Simulation summary

crystal; symmetry; functional; result
K3CdNp2O9; P3m1; r2SCAN+U; formation energy -2.41 eV/atom
LiUN2; I4_1/amd; r2SCAN; "K/μ 2.35; vl 5.47 km s⁻¹; transverse speed of sound 2.85 km s⁻¹; vm 3.19 km s⁻¹; Debye temperature θD 400 K; amorphous limit of the lattice thermal conductivity 1.1 W m⁻¹ K⁻¹"